Calculations on LaHg3Al (space group I4mm) (+0.5% biaxial strain in the (001) plane) with SevenNet-l3i5 (machine-learned potential) yield an energy relative to the unstrained cell of 0.167 meV/atom and a mean in-plane stress, positive in tension of 0.213 GPa.
Calculations on ordered Hg0.5Zn0.5Te (space group P-4m2, no. 115) (-3% biaxial strain in the (001) plane) with DFT-PBEsol yield an energy relative to the unstrained cell of 9.561 meV/atom and a mean in-plane stress, positive in tension of -1.657 GPa.
With DFT-r2SCAN, we obtain for ordered BaSe0.25Te0.75 (space group Cmmm, no. 65) (-1.6% biaxial strain in the (001) plane) an energy relative to the unstrained cell of 4.306 meV/atom and a mean in-plane stress, positive in tension of -1.046 GPa.
Calculations on tetragonal YOF (space group P4/nmm) (+1.5% shear strain between [110] and [001]) with DFT (LDA) yield an energy relative to the unstrained cell of 0.393 meV/atom and a shear stress of 0.660 GPa.
With r²SCAN+rVV10, we obtain for Sn2O3 (space group R-3, no. 148) (+2.4% biaxial strain in the (0001) plane, other dimensions held) an energy relative to the unstrained cell of 12.29 meV/atom and a mean in-plane stress, positive in tension of 4.671 GPa.
With MACE-MPA-0 (machine-learned potential), we obtain for wurtzite InP (space group P63mc, no. 186) (+1.5% uniaxial strain along [1-100], other dimensions held) an energy relative to the unstrained cell of 1.938 meV/atom and a uniaxial stress, positive in tension of 1.536 GPa.
Calculations on Rb2CdF2I2 (space group I4/mmm, no. 139) (-1.5% biaxial strain in the (001) plane) with DFT-PBEsol yield an energy relative to the unstrained cell of 2.656 meV/atom and a mean in-plane stress, positive in tension of -1.045 GPa.
Calculations on NaSr2LaSe4 (space group P2/m) (-1% biaxial strain in the (001) plane) with PET-OMAD-S (machine-learned potential) yield an energy relative to the unstrained cell of 1.087 meV/atom and a mean in-plane stress, positive in tension of -0.628 GPa.
Calculations on InGa2BP4 (space group R3m, no. 160) (+0.5% biaxial strain in the (0001) plane) with DFT-r2SCAN yield an energy relative to the unstrained cell of 0.558 meV/atom and a mean in-plane stress, positive in tension of 0.913 GPa.
Calculations on InAlP2 (space group P-4m2) (+2% biaxial strain in the (001) plane) with DFT-PBEsol yield an energy relative to the unstrained cell of 5.691 meV/atom and a mean in-plane stress, positive in tension of 1.984 GPa.
With DFT-r2SCAN, we obtain for Ga2AlBP4 (space group Amm2, no. 38) (-4.5% uniaxial strain along [010], other dimensions held) an energy relative to the unstrained cell of 25.73 meV/atom and a uniaxial stress, positive in tension of -10.49 GPa.
Calculations on Sc2InAlN4 (space group R-3m) (+2% uniaxial strain along [0001], other dimensions held) with DFT-PBEsol yield an energy relative to the unstrained cell of 5.533 meV/atom and a uniaxial stress, positive in tension of 8.257 GPa.
With PET-MAD-S 1.6 (machine-learned potential), we obtain for A15 V3Sn (space group Pm-3n) (-0.5% uniaxial strain along [110]) an energy relative to the unstrained cell of 0.170 meV/atom and a uniaxial stress, positive in tension of -0.681 GPa.
Calculations on zincblende AlSb (+1.5% biaxial strain in the (110) plane, other dimensions held) with DFT-PBEsol yield an energy relative to the unstrained cell of 5.052 meV/atom and a mean in-plane stress, positive in tension of 1.823 GPa.
With DFT-PBEsol, we obtain for MgLiCuSnS4 (space group I-4, no. 82) (+1% biaxial strain in the (001) plane) an energy relative to the unstrained cell of 0.731 meV/atom and a mean in-plane stress, positive in tension of 0.555 GPa.
Calculations on orthorhombic GeS (space group Pnma, no. 62) (-1.6% uniaxial strain along [001]) with DFT (LDA) (remark: doubtful: it relaxed to a cell whose proportions differ from the given one's by over 8%) yield an energy relative to the unstrained cell of 0.556 meV/atom and a uniaxial stress, positive in tension of -0.583 GPa.